Computed values

vdW-DF3-opt1 run on HfNb2C3 in P-3m1, #164, Mo-on-Nb substitution, 1/8 substitution (remark: doubtful: it includes the strain energy of another functional's geometry) finished: ΔE_sub = 1.39 eV
PET-MAD-S 1.6 (machine-learned potential) run on TiIrGe in P-62c, #190, neutral Ir-site vacancy (10-fold site), 36-site supercell, all Δμ = 0 relative to the elemental phases finished: formation enthalpy = 2.72 eV